{"compound": "oxygen vacancy in a TiN(001)/m-HfO2(010)/TiN(001) electrode stack", "system": "6.9 Å from the electrode's outer plane at interface 1, in the monoclinic HfO2, at a site bonded to 4 Hf, 9.4×10¹³ per cm²", "method": "LAK", "remark": "one site in one model", "q at E_F of the electrode [e]": 0.00, "defect-to-electrode electron transfer (Bader charge analysis)": -0.01}